Simulation summary

Task: estimate the DFT (r2SCAN) result for Cu$_{2}$GeHgS$_{2}$SeTe (Cm, monoclinic).
Answer: calculated density 6.107 g cm⁻³, mean nearest-neighbour distance 2.385 Å, lattice parameter a 8.165 Å, b-axis length 8.110 Å, cell parameter along the c axis 6.808 Å and conventional unit cell angle β 126.0 deg

Task: estimate the DFT (r2SCAN) result for CdNa$_{2}$PbS$_{2}$Se$_{2}$ (Fmm2, orthorhombic).
Answer: calculated density 4.130 g cm⁻³, mean nearest-neighbour distance 2.607 Å, lattice parameter a 8.259 Å, b-axis length 8.475 Å, cell parameter along the c axis 13.50 Å and Na-site bond length averaged over the 4 nearest neighbours 2.787 Å